First-principles data

Within MS-PBEl, CaPtGa6 [P4/mmm] is found to have a calculated E_gap of 0.00 eV. TaCoNi2 [Pmmn] was studied in MS-B86bl (remark: doubtful: it includes the strain energy of another functional's geometry), where its relative energy vs. the Amm2 polymorph equals 29.64 meV/atom. Within DFT-r2SCAN, Li2CuSbS4 [Pc] is found to have a strong optical absorption onset E_onset at 10 μm⁻¹ of 1.723 eV, a reflectance at 589 nm of 23.40 %, a refractive index at a wavelength of 589 nm of 2.340, a k (589 nm) of 1.031, a refractive index at a wavelength of 193 nm of 2.394 and a k (193 nm) of 1.808. As measured, CoPd3 (phase not stated) at ambient pressure has a saturation moment per atom of 0.84 μB. CoPd3 [R-3m] (at 5 GPa) was studied in OFR2, where its total magnetic moment per atom equals 0.72 Bohr magnetons per atom. Within DFT-HSE06, CdSnZn2Te4 [Fmm2] is found to have a calculated E_gap of 1.02 eV. Within DFT-HSE06, Pb5Hf3Ti2O15 [R3m] (at 5 GPa) is found to have a calculated E_gap of 3.83 eV. ScAuCd [P4/mmm] was studied in DFT-r2SCAN, where its cell volume per atom equals 19.6 Å3/atom. Within rev-vdW-DF2, SnSbF5 [P1] (remark: doubtful) is found to have an electron effective mass of 1.41 m_0. Within r²SCAN+D3(BJ), VWS3Se [P3m1] is found to have a cell volume per atom of 18.3 Å3/atom. W2Sn3Se10 [C2/m] was studied in DFT-HSE06, where its calculated E_gap equals 0.00 eV. Pt6AlIn [P4/mmm] (P4/mmm order with 67% unlike pairs) was studied in DFT-r2SCAN, where its cell volume per atom equals 15.5 Å3/atom. Within DFT-r2SCAN, Ta2Ge [I4/mmm] (on the lattice of Ta2Sn) is found to have a Debye temperature (elastic) of 286.5 K.